ordered MgTe₀.₈S₀.₂ (I-4m2) by Boltzmann equation in r2SCAN+rVV10 => share of the lattice thermal conductivity that is tunnelling between modes at 300 K by the Boltzmann equation in r2SCAN 1.00 %, ratio of the best direction's lattice thermal conductivity to the worst's at 300 K by the Boltzmann equation in r2SCAN 1.54, lattice thermal conductivity in its worst direction at 300 K by the Boltzmann equation in r2SCAN 5.59 W/(m K), mean width of the phonons, as a share of their frequency, at 300 K by the Boltzmann equation in r2SCAN 0.90 %, mean lattice thermal conductivity at 300 K by the Boltzmann equation in r2SCAN 7.62 W/(m K)
Ag₂CdSiTe₄ (I-42m) by r2SCANh => calculated least direct gap 1.17 eV, calculated band gap with spin-orbit coupling 0.96 eV, density 5.72 g/cm³, energy above competing phases 4 meV/atom
Cu₃Si₂ (R-3m) by r²SCAN => volume 12.2 Å³ per atom
LaYTe₃ (Cmcm) by r2SCAN+rVV10 => formation energy -1.78 eV per atom